First-principles data

compound	symmetry	method	result	expt.
SnS2	Fd-3m	r2SCAN+rVV10	density 4.36 g/cm³; energy above competing phases -84 meV/atom; cohesive energy 3.73 eV/atom	SnS2 (P-3m1): density = 4.5 g/cm³ (288 to 298 K), cohesive energy = 3.49 eV per atom (heats of formation)
trigonal MgAl2S4 (magnesium thioaluminate)	P-3m1	r2SCAN+rVV10	density 2.39 g/cm³; energy above competing phases 36 meV/atom; cohesive energy 4.46 eV/atom	-
Ca4Bi2O9	P-3c1	r2SCAN+rVV10	density 5.59 g/cm³; energy above competing phases 14 meV/atom; cohesive energy 4.95 eV/atom	-
monoclinic CrInCl6	C2	r2SCAN	density 3.04 g/cm³; energy above competing phases 7 meV/atom; cohesive energy 3.17 eV/atom	-
orthorhombic indium(II) sulfide	Pnnm	r2SCAN+rVV10	density 5.15 g/cm³; energy above competing phases -35 meV/atom; cohesive energy 3.57 eV/atom	density = 5.18 g/cm³
rhombohedral PbTl	R-3m	r2SCAN	density 11.18 g/cm³; energy above competing phases 11 meV/atom; cohesive energy 2.45 eV/atom; states at Fermi level 0.44 per eV per atom	-
Li2Tl2GeTe4	Ibam	r2SCAN+rVV10	density 6.01 g/cm³; energy above competing phases 33 meV/atom; cohesive energy 2.96 eV/atom	-
CaIn	I4/mmm	r2SCAN+rVV10	density 4.63 g/cm³; energy above competing phases -48 meV/atom; cohesive energy 3.02 eV/atom; states at Fermi level 0.38 per eV per atom	-